DFT results

Calculations on Rh12Ca2Sb7 in P-6 with r²SCAN yield a crystal density of 9.44 g/cm³, a decomposition energy (negative if stable) of -1 meV/atom, a crystal binding energy relative to isolated atoms of 4.74 eV/atom and a density of states at the Fermi level of 0.65 per eV per atom.
With r²SCAN, we obtain for Mn3MoS6 in P-1 a formation energy per atom of -0.8 eV/atom.
With r²SCAN, we obtain for Cu3InO6 in R-3m a net magnetization of 0.0 μB per atom.
Calculations on Hg11PbCs12Sb12Se36 in Cm with HSE yield a formation energy per atom of -0.6 eV/atom.
With r²SCAN, we obtain for double perovskite IrMgGd2O6 a net magnetization of 1.3 μB per atom.
Calculations on BeZnTe2 in I-42d with HSE yield a calculated smallest direct band-gap energy Eg,dir of 2.87 eV and a calculated band gap with SOC of 2.50 eV.
Calculations on Ti2LiO4 spinel with r²SCAN yield a crystal density of 3.75 g/cm³, a decomposition energy (negative if stable) of -11 meV/atom, a crystal binding energy relative to isolated atoms of 6.29 eV/atom and a density of states at the Fermi level of 0.28 per eV per atom.
Calculations on calcium hexafluoroarsenate in P-4m2 with HSE06+D3 yield a formation energy per atom of -2.6 eV/atom.